{"formula": "bixbyite In2O3", "sg": "Ia-3", "case": "Ag on In's site, C2-symmetric In site, neutral", "xc": "r2SCAN meta-GGA", "Ag off-site displacement Δr [Å]": 0.16}
{"formula": "zinc-blende silicon carbide", "case": "silver at the silicon position, neutral, 3 unpaired electrons", "xc": "r2SCAN meta-GGA", "Ag off-site displacement Δr [Å]": 0.00}